compound, symmetry, system, method, remark, result
Ca2GeSiN4, "I-4, #82", "point defect Bi_Si, 1 in 4", SOGGA, -, net spin moment of the cell 0.929 μB; largest spin moment on one atom 0.134 μB
InGa4Al2N7, "Cm, #8", "neutral point defect Va_N (site 3 of 7), 42-atom cell", r²SCAN, "doubtful: the moment doesn't fit the electron count, so bands are partly filled on this k-mesh", net spin moment of the cell 0.875 μB; largest spin moment on one atom 0.102 μB
Ba4IrO6, "R-3c, #167", "point defect Rb_Ba (8-fold site), 1 in 16", r²SCAN, -, net spin moment of the cell 5 μB; largest spin moment on one atom 0.699 μB
Sc2Zn2O5, "P-3m1, #164", "neutral point defect Va_Zn, 36-atom cell", GGA-PBEsol, -, net spin moment of the cell 2 μB; largest spin moment on one atom 0.212 μB
Na2FeBr4, "Cmmm, #65", "point defect Cl_Br (5-fold site), 25% Cl", r²SCAN, -, net spin moment of the cell 4 μB; largest spin moment on one atom 3.611 μB
tetragonal spinel GeCu2O4, -, "point defect Co_Cu, 1 in 8", TPSSh, not the ground state, net spin moment of the cell 10 μB; largest spin moment on one atom 2.654 μB
USeO5, P21/m, "N substituting for O (site 1 of 3), 1 in 20", LDA+U, -, net spin moment of the cell 1 μB; largest spin moment on one atom 0.560 μB
Sr4P2ClBr, "P2/m, #10", "neutral point defect Va_P (site 2 of 2), 32-atom cell", DD-RSH-CAM, doubtful, net spin moment of the cell 0.500 μB; largest spin moment on one atom 0.016 μB
Cd5ZnSTe5, "P3m1, #156", "point defect Cu_Cd (site 4 of 5), 1 in 15", r2SCAN+D3(BJ), "doubtful: the moment doesn't fit the electron count, so bands are partly filled on this k-mesh", net spin moment of the cell 0.556 μB; largest spin moment on one atom 0.168 μB
Ga3PAs2, "P3m1, #156", "point defect Te_P (site 2 of 2), 25% Te", DFT-LDA, doubtful, net spin moment of the cell 0.200 μB; largest spin moment on one atom 0.026 μB
CrVP2O8F2, "P-1, #2", "neutral point defect Va_F, 28-atom cell", MGGAC, -, net spin moment of the cell 6.995 μB; largest spin moment on one atom 2.817 μB
Mg2HfSnO6, "R3, #146", "point defect Lu_Hf, 1 in 4", GGA-PBEsol, -, net spin moment of the cell 1 μB; largest spin moment on one atom 0.092 μB
Ba3SrTa2O9, P-3m1, "C substituting for O (6-fold site), 3.7% C", GGA-PBEsol, -, net spin moment of the cell 2 μB
Li5CrCl8, "Cmmm, #65", "neutral point defect Va_Cl (next to 5 Li), 28-atom cell", r²SCAN, -, net spin moment of the cell 7 μB; largest spin moment on one atom 3.372 μB
Mg3HgSe4, "P-43m, #215", "point defect Tl_Hg, 1 in 4", DFT-LDA, -, net spin moment of the cell 0.907 μB; largest spin moment on one atom 0.159 μB
BeCd3Se4, P-43m, "Tl substituting for Cd, 1 in 12", r²SCAN, -, net spin moment of the cell 0.926 μB; largest spin moment on one atom 0.176 μB
magnesium sulphide (MgS), "Pmmn, #59", "neutral point defect Va_Mg (site 2 of 2), 72-atom cell", r²SCAN, -, net spin moment of the cell 2 μB; largest spin moment on one atom 0.390 μB
CdGe2O5, "P-1, #2", "point defect Cu_Cd, 1 in 4", r2SCAN+rVV10, -, net spin moment of the cell 1 μB; largest spin moment on one atom 0.705 μB
BeCdSe2, "I-42d, #122", "neutral point defect Va_Cd, 32-atom cell", GGA-PBEsol, "doubtful: the moment doesn't fit the electron count, so bands are partly filled on this k-mesh", net spin moment of the cell 1.185 μB; largest spin moment on one atom 0.122 μB
ScCoP, P31m, "neutral P vacancy (next to 6 Co and 3 Sc), 27-atom cell", PBEsol+SOC, doubtful: the result may owe much to the strain of another method's geometry, net spin moment of the cell 4.226 μB; largest spin moment on one atom 0.680 μB
silver tetraiodozincate (Ag2ZnI4), "Pmn2_1, #31", "point defect Fe_Zn, 1 in 4", r²SCAN, -, net spin moment of the cell 4 μB; largest spin moment on one atom 3.506 μB
wolframite-type magnesium molybdate, -, "point defect Cd_Mo, 1 in 4", r²SCAN, -, net spin moment of the cell 4 μB; largest spin moment on one atom 0.895 μB
InAl3P4, "R3m, #160", "neutral point defect Va_P (site 2 of 4), 32-atom cell", GGA-PBEsol, doubtful, net spin moment of the cell 0.333 μB; largest spin moment on one atom 0.024 μB
tricalcium tungstate (Ca3WO6), "R-3, #148", "point defect Br_O (site 2 of 2), 1 in 24", r²SCAN, -, net spin moment of the cell 1 μB; largest spin moment on one atom 0.421 μB
α-BFO, -, "point defect Re_Fe, 1 in 8", GGA-PBEsol, "doubtful: the moment doesn't fit the electron count, so bands are partly filled on this k-mesh", net spin moment of the cell 2.275 μB; largest spin moment on one atom 3.484 μB
tellurobismuthite (bismuth(III) telluride), -, "point defect Ta_Bi, 1 in 14", vdW-DF2, "doubtful: the moment doesn't fit the electron count, so bands are partly filled on this k-mesh", net spin moment of the cell 1.816 μB; largest spin moment on one atom 0.862 μB
Ga4Al3AsSb6, "P1, #1", "neutral point defect Va_Ga (site 4 of 4), 42-atom cell", AM05, "doubtful: the moment doesn't fit the electron count, so bands are partly filled on this k-mesh", net spin moment of the cell 1.166 μB; largest spin moment on one atom 0.206 μB
Sr2CuO2Cl, "R-3m, #166", "neutral point defect Va_Cl, 24-atom cell", GGA-PBEsol, -, net spin moment of the cell 1 μB; largest spin moment on one atom 0.012 μB
Cd2InAl3O8, Cm, "Ag substituting for Cd (site 2 of 2), 1 in 4", TASK, -, net spin moment of the cell 1 μB; largest spin moment on one atom 0.341 μB
Ba2La2NiTe2O12, "R-3, #148", "neutral point defect Va_Ba, 38-atom cell", GGA-PBEsol, -, net spin moment of the cell 2 μB; largest spin moment on one atom 0.841 μB
Mg2SiO4, Fddd, "In substituting for Si, 1 in 4", r2SCAN+rVV10, -, net spin moment of the cell 1 μB; largest spin moment on one atom 0.125 μB
CaLu2O4, "Cmcm, #63", "point defect Sb_Ca, 1 in 4", r²SCAN, -, net spin moment of the cell 1 μB; largest spin moment on one atom 0.174 μB